First-principles data

Cd2SiO4 (space group Fddd) | r2SCAN+D3(BJ)-ATM | cell volume per atom: 12.4 Å^3/atom
CaAl2Bi2 (space group R-3m) | HSE | cell volume per atom: 30.4 Å^3/atom